First-principles data

an O vacancy holding one H in amorphous Ga-Zn oxide (Ga:Zn = 1:1) (charge +1, with H bonded to Ga at 1.62 Å, Ga at 2.10 Å, and 2.53 Å from the nearest O) was studied in DFT (r2SCAN) (remark: a learned potential made the glass; this method's wavenumbers just missed their lab check), where its highest harmonic vibrational frequency of H equals 1651 1/cm and its Bader charge of H equals -0.47 e.
the reaction N(CH3)3* → CH3N(CH2)CH3* + H* on Mo(110) was studied in harmonic transition-state theory on r²SCAN+rVV10//rev-vdW-DF2 (remark: the same calculation in rev-vdW-DF2 missed its lab check on barriers), where its decadic logarithm of the forward rate coefficient in s⁻¹ at 200 °C equals 7.6, its decadic logarithm of the forward rate coefficient in s⁻¹ at 300 °C equals 8.4, its decadic logarithm of the forward rate coefficient in s⁻¹ at 400 °C equals 9.1, its base-10 logarithm of the per-site reverse rate constant in s⁻¹ at 300 °C and unit coverages equals 0.2 and its log10 of the reactive sticking coefficient at 300 °C equals 0.0.
Within LAK ΔSCF on r²SCAN geometries, a Ga atom (neighbours O at 1.86, 1.88, 1.89, 2.09 and 2.11 Å; nearest metal Zn at 2.96 Å) in amorphous InGaZnO4 (defect-free, quenched sample 1) (remark: not checked against measurements; a learned potential made the glass) is found to have a ΔE<sub>B</sub>(Ga 2p) with respect to the pristine-film Ga average of -0.01 eV.
Within r²SCAN ΔSCF, an In atom (with a share of the trapped electrons; neighbours O at 2.11, 2.14 and 2.15 Å; nearest metal Zn at 2.52 Å; 3.75 Å from the defect) at interstitial H (charge -1; as a hydroxyl; nearest metals Ga at 2.7 Å, Zn at 2.7 Å, In at 2.9 Å, In at 2.9 Å and In at 3.1 Å) in amorphous In-Ga-Zn oxide (In:Ga:Zn = 2:2:1) (remark: not checked against measurements; a learned potential made the glass; metals trap two of the electrons, and in HSE06 such forms are almost never as stable as charge +1; without the cell's charged background, about 0.2 eV higher per unit of positive charge) is found to have a ΔE<sub>B</sub>(In 3d) with respect to the pristine-film In average of -0.39 eV.
Within rev-vdW-DF2, the reaction NH* + O* → OH* + N* on Ru/Si-terminated CsCl-type RuSi(110) (remark: not checked against measurements) is found to have a reaction energy with each species adsorbed separately of 0.66 eV.
Within r²SCAN+rVV10, the reaction Si-C + H2 → Si-H + H-C of one molecule with one Si-C bond in a-SiC:H with 42 at.% H (modeled as Si<sub>40</sub>C<sub>44</sub>H<sub>60</sub>) (attack at Si in 4-fold C coordination, breaking a typical 1.89 Å bond to C, which has 2 H and 2 Si nearest neighbors and bond angles of 105°, 107° and 115° with that bond) (remark: this method missed its lab check on reaction energies; the glass is a bond-switching model) is found to have a product-state energy with the free molecule plus empty glass as the zero of energy (negative = more stable) of 0.56 eV.
An O atom (bonded to 2 In and 1 Ga at 1.81 to 2.14 Å) in amorphous indium gallium oxide with an atomic In:Ga ratio of 2:1 (quenched structure 2, no defects) was studied in DFT (r2SCAN) (remark: such values missed their lab check; a learned potential made the glass), where its C_Q (e²qQ/h) of ¹⁷O equals 5.84 MHz and its EFG asymmetry parameter η equals 0.57.
Within r²SCAN+rVV10, the band of the symmetric Si-C stretch of CH3 bonded to Si (mixed with the rock of CH3 bonded to Si; 2 modes per cell) at the reacting site after the step N-H* + SiMe3(NMe2) → N-SiMe2(NMe2)* + CH4 on NH<sub>2</sub>/NH-terminated β-Si<sub>3</sub>N<sub>4</sub>(0001) (6.0 NH<sub>2</sub> nm⁻², 6.0 NH nm⁻²) (1.5 nm² surface cell) (remark: not checked against measurements; the product may have lower forms) is found to have an infrared intensity per cell for polarization perpendicular to the surface of 3.5 km/mol.
Within rev-vdW-DF2//r²SCAN+rVV10, adsorption system of N<sub>2</sub>H<sub>4</sub> on hydroxylated Al<sub>2</sub>O<sub>3</sub>(0001) (α phase), 15.3 bridging OH nm^-2 (non-dissociative adsorption, θ = 0.73 nm⁻²) (remark: not checked against measurements) is found to have a binding energy to the surface (negative if bound) of -0.66 eV.
Complex of one Zr atom on an Al site and one Al vacancy in Al<sub>3</sub>Zr (I4/mmm) (D0₂₃ structure) was studied in DFT (PBEsol) (remark: the same calculation in r2SCAN missed its lab check on diffusion in compounds), where its effective defect formation energy in the stoichiometric compound at 300 °C equals 3.10 eV.
Within r²SCAN+rVV10, the etch step (*O)2Si(OH)2 + HCOOH(g) → (*O)Si(OCHO)(OH)2 + *OH (HCOOH breaking the Si-O back bond) on (0001) face of alpha-quartz SiO<sub>2</sub> bearing 9.7 geminal silanols per square nanometer (cell area 1.44 nm²) (remark: not checked against measurements) is found to have an initial-state adsorption energy E<sub>ad</sub> (negative for binding) of -0.61 eV, an energy change on forming the product from the separated reactants of 1.02 eV and a reaction energy from separated reactants to product at the most favorable site found of 0.17 eV.
the reaction Rh(EtCp)(chd)* → Rh(cyclo[C(CHCH3)CHCHCHCH])(chd)* + H* on Rh(111) (chd: 1,3-cyclohexadiene) was studied in harmonic transition-state theory on RPBE//rev-vdW-DF2, where its base-10 logarithm of the per-site reverse rate constant in s⁻¹ at 300 °C and unit coverages equals 2.1 and its log10 of the reactive sticking coefficient at 300 °C equals -13.4.
fluorine incorporated in place of oxygen in an amorphous oxide of In, Ga and Zn in the atomic ratio 2:1:1 (O position with first-shell Zn at 1.91, 1.95 Å and In at 2.18, 2.28 Å in the undefected host, E<sub>F</sub> at the CB minimum, (1/2)F<sub>2</sub> and (1/2)O<sub>2</sub> as energy references) was studied in hybrid DFT (HSE06) (remark: a learned potential made the glass; not checked against measurements; one site in one model; includes a lasting rearrangement of the glass), where its energy of formation for charge state -1 equals 1.30 eV.
Within DFT (r2SCAN), WSi<sub>2</sub> (I4/mmm) (C11b crystal, pulled along [100], hydrostatic confining pressure held at 4 GPa, other stresses relaxed, stress and strain exclude the hydrostatic preload) (remark: past the first instability in r2SCAN) is found to have a lowest normal-mode frequency of a small supercell at tensile strain ε = 15% (centre-of-mass translations omitted, negative for an unstable mode) of -1.92 THz.
Within harmonic transition-state theory on r²SCAN+rVV10//rev-vdW-DF2, the surface reaction CH<sub>2</sub>CHCH_ads → CH<sub>2</sub>CHC_ads + H_ads on single-crystal Ir(211) (remark: the same calculation in rev-vdW-DF2 missed its lab check on barriers) is found to have a decadic logarithm of the forward rate coefficient in s⁻¹ at 200 °C of 5.5, a decadic logarithm of the forward rate coefficient in s⁻¹ at 300 °C of 6.8, a decadic logarithm of the forward rate coefficient in s⁻¹ at 400 °C of 7.8 and a base-10 logarithm of the per-site reverse rate constant in s⁻¹ at 300 °C and unit coverages of 2.0.
A freestanding 0.88-nm-thick (100)-oriented thin film of CoSi (P2<sub>1</sub>3) (slab of 16 atomic layers ending in Co/Si on each side, both truncated 0.87 Å above the next Co/Si plane, 300 K, current flow along the in-plane <100> axis of lower conductance) was studied in DFT (r2SCAN) (remark: not checked against measurements; magnetic here, unlike the bulk, perhaps spuriously; functionals differ widely on its moments), where its ballistic conductance per unit width G/W equals 2.04 G₀/nm, its area-normalized ballistic conductance equals 0.180 ×10¹⁵ S/m², its ballistic conductance per unit area relative to bulk equals 2.74, its σ/σ<sub>bulk</sub> (same constant τ) equals 3.38 and its relative contribution of the majority spin channel to the total ballistic conductance equals 48 %.